Simulation summary

crystal; space group; case; theory; result
monoclinic Cu2HgGeSe3Te; Cm, No. 8; -; DFT (r2SCAN); electronic density of states near the Fermi level (within about 0.4 eV) 0.125 states/eV per atom
rhombohedral Ga2Al3PAs4(11-20) slab; R3m, No. 160; t_film = 6.0 Å; HISS; ionisation energy 6.02 eV